Computed values

| crystal | space group | theory | ΔE$_{f}$ [eV/atom] |
|---|---|---|---|
| BiBO$_{3}$ | No. 167 | r²SCAN+rVV10 | -2.01 |
| HfTaWGe | Cmcm | r²SCAN | -0.42 |